Calculated properties

r²SCAN+rVV10 predicts that a 4-atom Pt cluster on Ru(0001) (lowest flat-lying form) has a minimum Pt–Pt distance within the cluster of 2.58 angstrom, a shortest adsorbate–Ru(surface) distance of 2.51 angstrom, a total Bader charge of the cluster of -1.24 e, a sum of the Hirshfeld spin moments of the cluster atoms of 0.0 Bohr magnetons and an adhesion energy relative to the free cluster frozen in its supported geometry (positive = bound) of 14.46 eV.

CCSD(T)//PBE0-D3(BJ) predicts that the gas-phase reaction HiPr-amd → CH3CH(CH3)NHC(CH3)N + CH3CHCH3 (HiPr-amd: N,N'-diisopropylacetamidine) (remark: not checked against measurements) has a ΔH_rxn at 298 K of 323.8 kJ mol⁻¹.

rev-vdW-DF2//r²SCAN+rVV10 gives the reaction O-Sn(NMe2)3* + OH → O-Sn(NMe2)2(OH)* + NMe2 (ligand's substitution by a radical; following O-H* + Sn(NMe2)4 → O-Sn(NMe2)3* + HNMe2; the grafted Sn is bonded to one O of the surface) on low-cristobalite SiO₂(101) with 4.9 single silanol groups per square nanometre (1.63 nm² surface cell) (remark: not checked against measurements) a ΔE_rxn from the separated reactants to the separated products of -1.39 eV, a reaction energy at the most stable site found, from separated reactants to separated products of -1.45 eV, a reaction energy ΔE, separated reactants → adsorbed products (before desorption) of -2.04 eV and an E_des (product) of 0.65 eV.

RPBE//r²SCAN+rVV10 gives the etch step CH3Cl(g) → CH3 (on 1 Ti) + Cl (on 1 Ti) (CH3Cl breaking its C-Cl bond) on bare C54-TiSi2(001) (1.57 nm² surface cell) (remark: not checked against measurements; the surface is metastable, as it has a lower form) an adsorption energy of the reactant in the initial state, negative when bound of -0.19 eV and a reaction energy relative to the separated reactants of -1.77 eV.

r²SCAN+rVV10 predicts that a slab model of the tetragonal Hf₀.₅Zr₀.₅O₂ (101) surface (P42/nmc, free-standing, 3 cation layers) (indexed on a 3.6 × 3.6 × 5.2 Å cell, Hf and Zr in alternate planes, in-plane lattice relaxed, with areas as cut, bare) (remark: not checked against measurements; the film left that phase as it relaxed, and what it became depends on the search) has an average metal–oxygen bond distance for surface O bonded to 3 cations of 2.17 angstrom, a mean Bader charge q_B of μ_3-O at the surface of -1.34 e, an average metal–oxygen bond distance for surface O bonded to 4 cations of 2.17 angstrom and a mean Bader charge q_B of μ_4-O at the surface of -1.35 e.

ωB97X-D3(BJ) gives gaseous OBr2 (name: oxygen dibromide) a Hirshfeld charge on O of -0.16 e and a Hirshfeld (stockholder) charge of each Br atom of 0.08 e.

r²SCAN on r²SCAN+rVV10 geometries predicts that a Cl atom (bonded to B, and to Mo of the surface; one of 3 alike) of intact adsorbed BCl3 on adsorbate-free Mo (110) facet (surface coverage 0.89 nm⁻²) (remark: at best metastable, as a reacted form is lower) has a net Bader charge of the chlorine atom in the ground state of -0.68 e, a net Bader charge of the core-ionized chlorine atom, core-hole charge included of -0.09 e, a number of electrons gained by the adsorbate on core-hole formation from Bader analysis, which overestimates the charge transfer of 0.56 and a range (max − min) of Cl 2p3/2 shifts over like atoms in the initial-state approximation of 0.07 eV.

ωB97X-D3(BJ) predicts that gaseous GaCpMe2 (name: (cyclopentadienyl)dimethylgallium) has a smallest gallium–carbon internuclear separation (central atom to ligand) of 1.955 angstrom, a largest Ga–C separation between centre and ligand of 3.144 angstrom, a C-Ga-C bond angle of 125 deg, a smallest angle at Ga between C and a Cp ring centroid of 98 deg and a widest C-Ga-Cp bond angle of 137 deg.

harmonic transition-state theory on optB88-vdW//rev-vdW-DF2 gives the reaction Ir(EtCp)(chd)* → Ir(cyclo[C(CHCH3)CHCHCHCH])(chd)* + H* on Ir(111) precovered with 7.4 O per nm² (1.61 nm² cell, chd: 1,3-cyclohexadiene) (remark: the same calculation in rev-vdW-DF2 missed its lab check on clean surfaces' barriers; includes a transfer of charge that depends on the cell, and is probably overstated; an adsorbed state may be short-lived; the barrier may be too high, as the path starts above the reactants' lowest state; may be too fast, as any rise to the separated fragments isn't counted) a log10 k_f(200 °C) in s⁻¹ of 0.8, a log10 k_f(300 °C) in s⁻¹ of 2.8 and a log10 k_f(400 °C) in s⁻¹ of 4.2.

RPBE//rev-vdW-DF2 predicts that the reaction cyclo[C(C)CCHCHCH]* → cyclo[CCCHCHCH]* + C* on Al/Ni-terminated NiAl(110) has an E_a from the adsorbed reactant of 0.83 eV.

ωB97M-V/SMD//B3LYP-D4 with no outer waters predicts that the reaction of [Fe(C₂H₃O₂)(H₂O)₅]²⁺ with C₂H₃O₂⁻ in water to give [Fe(C₂H₃O₂)₂(H₂O)₄]⁺ and H₂O (ligand, in any protonation state: acetate) (remark: this method missed its lab check; the method's mean absolute error on like measurements is 8.1 log units) has a log K for binding at 25 °C of 11.5 and a standard Gibbs energy of reaction (Δ_rG°) at 25 °C of -65.7 kJ mol⁻¹.

r²SCAN+rVV10 gives the reaction GaCH3(g) + H* → GaH(CH3)* (insertion in a surface bond) at a surface Ga atom on H-terminated GaN(0001) (H on 3 of every 4 surface atoms, 1.05 nm² slab cell) (remark: not checked against measurements) a forward reaction barrier from the adsorbed state of 1.51 eV and a ΔE‡ measured from the infinitely separated reactants of -0.99 eV.

ωB97X-D3(BJ) predicts that gaseous ScCl2(OMe)⁺ (doublet, cation of: dichloro(methoxo)scandium) has a distance between the central Sc atom and a coordinating Cl atom of 2.212 angstrom, a distance between the scandium and oxygen atoms of 2.089 angstrom, a Cl-Sc-Cl bond angle of 121 deg, a smallest Cl–Sc–O bond angle of 105 deg and a θ_max(Cl–Sc–O) of 107 deg.

ωB97M-V/SMD//B3LYP-D4 gives the aqueous cleavage of the B-O bond of [B(OH)F2-OSiH3]⁻ (a cluster model of borosilicate glass) by acid hydrolysis with H3O⁺ (3 further explicit waters, etchant at 1 mol/L, dissociative path) (remark: this method missed its lab check) a relative Gibbs energy of the pre-reactive complex (25 °C, separated reactants as zero) of 4.5 kJ mol⁻¹, a Gibbs energy of the first transition state relative to the separated reactants (B-O breaks, 25 °C) of 52.9 kJ/mol, a G(intermediate) − G(separated reactants) at 25 °C (bond cleaved, no new bond in its place) of 47.7 kJ mol⁻¹ and a Gibbs free energy of the product complex relative to the separated reactants at 25 °C of 15.3 kJ mol⁻¹.

CCSD(T) with measured sublimation enthalpies and rev-vdW-DF2's formation energy of the solid predicts that the reaction TaCp(CO)4(g) + 3 Al(C2H5)3(g) → Al3Ta(s) + CpH(g) + 9 C2H4(g) + 4 CO(g) + 4 H2(g) has a ΔH_298K for the reaction of 7.97 eV.

GGA-PBEsol predicts that nickel-doped HfO₂ in the polar Pca2_1 phase, Ni on 3.12% of cation sites with compensating V_O on 1.56% of O sites (fully relaxed, one Hf₃₁NiO₆₃ SQS, uniform switching through the tetragonal P4_2/nmc structure) (remark: not checked against measurements; the tetragonal structure is distorted) has an energy barrier for polarization reversal of 69.6 meV per formula unit, an energy of the switched state relative to the initial state, with the dopant sites unchanged of 20.4 meV per formula unit and a switched charge density along c divided by two (P_s) of 50.4 μC/cm2.